First-principles data

formula & symmetry & functional & refr. index & n_max − n_min \\
\hline
ScTaS4 & No. 10 & r2SCAN, of the electrons alone, at long wavelengths & 3.149 & 1.432 \\
BeZrN2 & P3m1 & r2SCAN, of the electrons alone, at long wavelengths & 2.714 & 0.445 \\